Calculated properties

Task: estimate the r2SCAN-L result for Mo3TiSi2C6 (P3m1, #156) (+1.5% strain applied along the [0001] axis).
Answer: atomic volume 12 Å^3/atom

Task: estimate the PET-MAD-S 1.6 (machine-learned potential) result for intermetallic CaCuAl (P4/nmm, #129).
Answer: ΔEf -0.3 eV/atom

Task: estimate the PET-OMat-S (machine-learned potential) result for In2ZnLi2Se4S (Cm, #8).
Answer: atomic volume 26 Å^3/atom

Experimentally, CuAlTe2 (I-42d) has a band gap of 2.06 eV (chalcopyrite, 300 K).
Q: What does HSE give for CuAlTe2 (I-42d)?
A: The calculated minimum direct energy gap is 2.185 eV.

Task: estimate the r²SCAN result for the strontium zirconium titanium oxide Sr2ZrTiO6 (C2/m, #12) (ε_biax = +1.6% in the (001) plane).
Answer: a 9.958 Å, unit-cell edge length b 5.761 Å, c 5.688 Å, density 5.171 g/cm^3, avg. NN distance rNN 2.103 Å and minimum distance from Sr to its nearest neighbors 2.546 Å

Q: What does PET-OMat-S (machine-learned potential) give for Sb2AlP2As (P-3m1)?
A: The atomic volume is 21 Å^3/atom.

Task: estimate the r2SCAN+D3(BJ)-ATM result for SrCdO2 (Pnma).
Answer: ΔEf -2.2 eV/atom

Q: What does r²SCAN give for rock-salt yttrium mononitride (Fm-3m, #225) (+3% strain applied along the [001] axis)?
A: The total energy per atom referenced to zero strain is 10.91 meV atom⁻¹ and the σ_uniaxial (tensile > 0) is 7.532 GPa.

Task: estimate the HSE result for Bi2Ba2O2S3 (C2/m, #12).
Answer: a 13.70 Å, unit-cell edge length b 4.070 Å, c 9.893 Å, density 6.065 g/cm^3, avg. NN distance rNN 2.429 Å and lattice angle β of the conventional cell 125.4 degrees

Q: What does HSE give for intermetallic Pt5Pb (Cmmm, #65)?
A: The ΘD (elastic) is 202.1 K.

Task: estimate the GGA-PBEsol result for the barium gold germanide BaAuGe (P-6m2, #187).
Answer: average DOS within approximately ±0.2 eV of the Fermi level 0.867 states/eV per atom, ⟨vF⟩ 3.338 10⁵ m/s, ħω_p (directional average) 4.038 eV, unscreened plasma energy in the basal plane 4.764 eV, Drude plasma frequency for light polarized along c 1.878 eV and directionally averaged resistivity–mean free path product 16.17 10⁻¹⁶ Ω m²

Task: estimate the LDA result for cobalt monogermanide (Pnma, #62) (constrained to the CoSi lattice).
Answer: magnetic moment 0.0 μB per atom